DFT results

According to DFT-HSE06, the oxygen vacancy with adjacent nitrogen substitution (2 N for 2 O) close to the interface of amorphous SiO₂ on amorphous InGaZnO₄ (model 2) (0.4 Å deep in a-SiO₂, measured from interface 1) (remark: one site in one model; one charge is only metastable; this method missed its lab check) has a -1/-2 CTL referenced to the VBM of amorphous InGaZnO₄ of 2.84 eV.

According to HISS, O-vacancy defect near the interface of an amorphous Al₂O₃ film on amorphous InGaZnO₄ (6.6 Å deep in a-InGaZnO₄, measured from interface 2) (remark: one site in one model; a metastable level in HSE06; the glass itself may hold the carrier; includes a wider rearrangement of the stack; the same calculation in HSE06 missed its lab check) has a +1/0 CTL referenced to the VBM of amorphous InGaZnO₄ of 2.84 eV.